First-principles data

Within ωB97X-D3(BJ), gaseous Mo(allyl)(CO)⁺ (quintet, cation of: (allyl)(carbonyl)molybdenum) (remark: a ground state's spin is unsure) is found to have a stockholder (Hirshfeld) charge on Mo of 0.70 e, a Hirshfeld partial charge on the allyl moiety of 0.14 e, a CO ligand charge (Hirshfeld) of 0.16 e, a Hirshfeld spin density on Mo of 3.57, a Hirshfeld spin population on the allyl ligand of 0.19 and a spin population (Hirshfeld) of coordinated CO of 0.24.